Simulation summary

- PdIn (Pm-3m, no. 221): vdW-DF3-opt2 lattice constant a 3.273 Å; vs experiment: a = 3.25 Å (B2)